First-principles data

crystal; symmetry; method; result
Ca2PdAgP2; P-6m2; MACE-MPA-0 (machine-learned potential); "C44 30.57 GPa; Hill-averaged Poisson ratio 0.305; aggregate compressional wave velocity VP 4.797 km s⁻¹; transverse elastic wave velocity in the polycrystal 2.538 km s⁻¹; Debye temperature (elastic) 308.4 K"
chalcopyrite copper aluminum telluride; -; PET-OMat-S (machine-learned potential); formation energy -0.34 eV atom⁻¹